cubic RuAl [Pm-3m], self-supporting film (orientation (110), thickness 1.9 nm), slab of 9 atomic layers, ordered F adlayer (7.9 atoms/nm²) on the top surface by r²SCAN => relaxed interlayer spacing (layers 1 and 2 from the top) 2.076 Å, relaxed interlayer spacing (layers 2 and 3 from the top) 2.099 Å, relaxed interlayer spacing (layers 3 and 4 from the top) 2.117 Å